Computed values

| compound | symmetry | theory | remark | mean electron mass [m_e] |
|---|---|---|---|---|
| LiO$_2$Cl | #63 | AK13 | - | 1.96 |
| CuAgGa$_2$Se$_2$Te$_2$ | #1 | r²SCAN | - | 0.07 |
| SrGa$_2$S$_2$Se$_2$ | #66 | optB88-vdW | - | 0.43 |
| Ca$_2$MgTeO$_6$ | #12 | r²SCAN | - | 0.54 |
| Pb4AtI7 | Cm | BEEF-vdW | - | 0.38 |
| Ba$_3$OTe$_2$ | #164 | r²SCAN | - | 0.42 |
| K$_4$TlF$_5$ | #79 | LMBJ | doubtful | 1.20 |
| ZnCdSn$_2$Sb$_4$ | #82 | HSE06 | doubtful: the gap is so narrow that the bands may be inverted | 0.02 |
| Ga4AlAsP4 | R3m | HSE06 | - | 0.36 |
| RbCdIrH6 | F-43m | LDA (VWN) | doubtful | 1.05 |
| Sn$_2$TeSe$_2$S$_4$ | #5 | HSE06+D3(BJ) | - | 0.43 |
| ordered Na$_{0.5}$Li$_{0.5}$S | #187 | GGA-PBEsol | doubtful: the gap is so narrow that the bands may be inverted | 0.26 |
| MgLu2SiO6 | I4/m | r²SCAN | - | 0.72 |
| Rb$_2$TiBr$_2$Cl$_4$ | #139 | GGA-PBEsol | doubtful | 1.98 |
| LiBeP | #129 | PBEsol+D3(BJ) | - | 0.31 |
| trigonal BaSnWO6 | P312, trigonal | r2SCAN+rVV10 | - | 0.72 |